Hf(NMe2)4 adsorbed on aminated monoclinic HfO2(001), with 3.8 bridging NH2 and 3.8 bridging OH per nm², coverage 0.95 per nm², intact / RPA@PBEsol//r2SCAN+rVV10 (remark: not checked against measurements; the surface is metastable, as it has a lower form; at best metastable, as a reacted form is lower in r2SCAN+rVV10) / adsorption energy (negative if bound): -1.16 eV
Si3Ge (P-4m2) with Al on 1.04% of the Si sites (3.8×10²⁰ cm⁻³), ordered alloy, periodic array of neutral dopants, site beside 2 Si and 2 Ge, at the undoped r2SCAN lattice, site symmetry mm2, no spin-orbit coupling / LAK on r2SCAN geometries (remark: not checked against measurements; another form is close in energy, and other methods may prefer it) / Fermi level below the valence band edge: 0.171 eV / Fermi level below the conduction band edge: 1.048 eV
gas-phase dissociation VO(OiPr)2 → VO(OiPr) + OiPr / ωB97M-V//ωB97X-D3(BJ) (remark: not checked against measurements) / bond dissociation energy at 0 K: 4.23 eV
gaseous AlH2(py), name: dihydrido(pyridine)aluminium / ωB97M-V//ωB97X-D3(BJ) (remark: not checked against measurements; a ground state's spin is unsure; spin-contaminated) / adiabatic electron affinity: 0.49 eV